First-principles data

HSE06-D3(BJ)//r2SCAN+rVV10 predicts that the reaction Cd* + 2 F* + pyridine(g) → Cd vacancy + CdF2(py)(g) (py = pyridine) at a top Cd atom (originally bonded to 7 F) on CdF₂(111) (lateral cell area of 1.50 nm²) (remark: not checked against measurements) has an overall reaction energy per atom removed of 3.27 eV. DD-PBE0 on HSE06 geometries gives the Si–Lu complex (Si_Hf–Lu_Hf) in monoclinic HfO₂ (charge 0, spin 1/2, about C1 symmetry, nucleus: Hf with 7 O at 2.02 to 2.27 Å, 2.12 Å from the atom with the most spin) (remark: a lower, rearranged state exists) a net spin on the atom (in its Voronoi cell) of -0.015 electrons. one-shot HSE06 on r2SCAN+rVV10 orbitals and geometries predicts that a vacuum-separated Hf₀.₅Zr₀.₅O₂ (111) slab containing 6 cation layers and constructed from the monoclinic structure (space group P21/c) (Hf and Zr in alternate planes, bare, doped with 1 Ge for Hf per 49 Å² cell, dopants in the middle layers) (remark: not checked against measurements; the k-mesh can miss a band edge) has an ionisation energy (face with the higher vacuum level) of 7.92 eV, an ionisation energy (face with the lower vacuum level) of 7.69 eV, an electron affinity (face with the higher vacuum level) of 2.80 eV, an electron affinity (face with the lower vacuum level) of 2.57 eV and a computed band gap (counting any surface states) of 5.12 eV. DD-r2SCAN predicts that the O–Be complex (O_P–Be_In) in InP (energetically preferred configuration in each charge state) has a lowest principal value of the elastic dipole (positive if it expands the crystal) (charge 0) of -18.0 eV, a middle principal value of the elastic dipole (positive if it expands the crystal) (charge 0) of -18.0 eV and a highest principal value of the elastic dipole (positive if it expands the crystal) (charge 0) of -5.4 eV. TASK predicts that C substituting for Si close to the interface of SiO₂ with the polar 4H-SiC surfaces (in the 4H-SiC, 1.4 Å away from interface 2 with SiO₂, C face (0001̄)) (remark: one site in one model; includes a wider rearrangement of the stack; the same calculation in HSE06 missed its lab check) has a transition level above valence band of 4H-SiC (+2/0) of 0.27 eV. PBEsol on r2SCAN+rVV10 geometries predicts that a free-standing (101) film of 6 cation layers cut from tetragonal (P42/nmc) Hf0.5Zr0.5O2 (indexed on a 3.6 × 3.6 × 5.2 Å cell, Hf and Zr in alternate planes, bare, doped with 1 Mg for Hf and 1 O vacancy per 45 Å² cell, dopants in the middle layers) (remark: not checked against measurements; includes the doped film's leaving its phase) has a solution energy (taking up rock-salt MgO and giving off monoclinic HfO2) of 0.194 eV per Mg and a magnitude of the change on doping in the vacuum-level step of 0.09 eV. r2SCAN+rVV10 predicts that Pd_5 cluster on the clean TaC(100) surface (most stable configuration found, no reaction with the surface) (remark: this method missed its lab check) has a binding energy per atom against isolated adatoms (positive if bound) of 0.51 eV, an energy to detach one atom as an isolated adatom of 0.58 eV, a binding energy per atom against free atoms (positive if bound) of 4.14 eV and an energy to split into adsorbed clusters of 3 and 2 atoms of 0.82 eV. r2SCAN with half a core hole predicts that an O atom (neighbours Zn at 1.92 Å (which has 4 O), Zn at 1.97 Å (4 O), Zn at 2.13 Å (4 O), In at 2.17 Å (6 O)) in amorphous InGaZnO₄ with a low mass density of 5.24 g cm⁻³ (pristine, quenched model 5, 1 eV broadening, energies calibrated against the measured ZnO peak) (remark: not checked against measurements; a learned potential made the glass) has a peak cross-section of the O K-edge absorption (1st of 3 peaks) of 1.16 Mb, a peak cross-section of the O K-edge absorption (2nd of 3 peaks) of 1.24 Mb and a peak cross-section of the O K-edge absorption (3rd of 3 peaks) of 0.65 Mb. RPBE on rescaled r2SCAN geometries gives brittle cleavage along a (100) sheet of V solutes occupying Mo lattice sites in cubic Mo (Im3̄m) (1 V per 4 primitive in-plane unit cells (planar density 2.52 × 10¹⁴ cm⁻²), electrically neutral cell, fracture plane between layers initially 1.58 Å apart) (remark: the same calculation in r2SCAN missed its lab check; may be of another magnetic state) a change in the relaxed work of separation per V atom (its segregation energy from the crystal to the new surface, negative if it embrittles) of 0.21 eV and a relative change in the relaxed work of separation (from the pure crystal's) of 1.4 %. r²SCAN predicts that an O atom (bonded to 2 In and 1 Ga; 2.56 Å from the defect) at an O vacancy (charge 0; the missing O was bonded to 1 In and 2 Ga; nearest metals Ga at 1.5 Å, Ga at 1.6 Å, In at 2.3 Å, Zn at 2.9 Å and Zn at 2.9 Å) in a-In–Ga–Zn–O with cation ratio In:Ga:Zn = 1:2:1 (remark: such values missed their lab check; a learned potential made the glass) has a quadrupole coupling C_Q of ¹⁷O of 6.77 MHz and a field-gradient asymmetry η of 0.34. B2GP-PLYP-D3(BJ)//ωB97X-D3(BJ) predicts that the gas-phase dissociative electron attachment e⁻ + SbH2(NEt2) → SbH(NEt2) + H⁻ (remark: not checked against measurements) has a thermochemical threshold energy at 0 K of 2.01 eV. LAK on r2SCAN geometries gives I-doped β-Ga₂O₃ (C2/m, 5.56% of O sites substituted, 3.2×10²¹ cm⁻³) (q = 0 dopants in a periodic supercell, 3 Ga first neighbours incl. 1 tetrahedral Ga, undoped-host r2SCAN lattice parameters, scalar-relativistic) (remark: not checked against measurements) a Fermi level above the conduction band edge of 1.675 eV. HSE predicts that the Fe–F complex (Fe_Ga–F_O) in monoclinic Ga₂O₃ (energetically preferred configuration in each charge state) (remark: the pair may not be bound; the supercell may bias an open shell's anisotropy; not checked against measurements) has a transition level above the valence band top at a hydrostatic volume change of -1.5% (+2/+1) of 0.360 eV, a transition level above the valence band top at a hydrostatic volume change of +1.5% (+2/+1) of 0.287 eV, a transition level above the valence band top at -2% biaxial strain in the (001) plane (+2/+1) of 0.428 eV, a transition level above the valence band top at +2% biaxial strain in the (001) plane (+2/+1) of 0.135 eV, a transition level above the valence band top at -1% strain under uniaxial stress along [100] (+2/+1) of 0.366 eV and a transition level above the valence band top at +1% strain under uniaxial stress along [100] (+2/+1) of 0.278 eV. r2SCAN+rVV10 on rev-vdW-DF2 geometries predicts that an ordered monolayer of the amine C8H19N (R-NH2 → RNH2*, R = octyl) on clean Ni(111) (areal density 3.85 nm⁻², 1-molecule supercell) (remark: not checked against measurements) has a reaction energy per molecule (from the uncoated surface and the gas, negative if favourable) of -1.61 eV and a work function of the uncoated surface of 5.03 eV. r2SCAN+rVV10 with HSE06 band edges gives a substitutional Ge impurity at the Sb site (Ge_Sb) in stibnite Sb₂S₃ (Wyckoff 4c, CN = 5 (S), d_avg = 2.70 Å) (remark: this method missed its lab check on levels) a zero phonon line (electron capture at charge 0) of 1.36 eV, a relaxation energy (electron capture at charge 0) of 0.61 eV, a mean phonon energy (electron capture at charge 0) of 25 meV, a lower bound on the Huang Rhys factor (electron capture at charge 0) of 24.9, a classical barrier to nonradiative capture (electron capture at charge 0) of 0.23 eV and an emission width at 300 K (electron capture at charge 0) of 0.43 eV. r2SCAN with half a core hole gives an O atom (of a hydroxyl; neighbours Ga at 1.87 Å (which has 4 O), Ga at 1.91 Å (4 O); H at 1.009 Å; 1.01 Å from the defect) at interstitial H (charge +1; as a hydroxyl; nearest metals Ga at 2.4 Å, Ga at 2.5 Å, Ga at 2.5 Å, Zn at 3.0 Å and Ga at 3.1 Å) in a-GaZnO (Ga:Zn = 5:1) (broadening width 1 eV, energies corrected to reproduce the experimental peak in ZnO) (remark: not checked against measurements; a learned potential made the glass) a peak cross-section of the O K-edge absorption (1st of 2 peaks) of 1.11 Mb and a peak cross-section of the O K-edge absorption (2nd of 2 peaks) of 1.80 Mb.